1. NbCuB (P-62m, No. 189): DFT-r2SCAN E_form -0.27 eV/atom
2. Mn5Ru (Cmmm, No. 65): DFT-PBEsol (remark: doubtful) density of states N(E) averaged over approximately E_F ± 0.2 eV 1.168 states/eV per atom, spin polarization near E_F -5.66 %, modulus of rigidity (Hill average) 118.7 GPa, VRH-averaged elastic modulus E 291.3 GPa, max. atomic spin moment m_s 1.894 μB, isotropic Poisson ratio (VRH) 0.227